First-principles data

1. Ba5PtAs3 (P63/mcm, #193): DFT-r2SCAN volume 35.3 Å³/atom
2. LiCuMnO4 (Imma, #74): r2SCAN+U density 4.62 g/cm³, energy above competing phases -23 meV/atom